1. AgCu2In (F-43m, No. 216): rev-vdW-DF2 formation energy 0.1 eV per atom